Simulation summary

[r²SCAN+U] FeSeO₄F [#2]: Fe-projected mean phonon frequency = 252 cm^-1, Se-projected mean phonon frequency = 340 cm^-1, O-projected mean phonon frequency = 454 cm^-1, F-projected mean phonon frequency = 300 cm^-1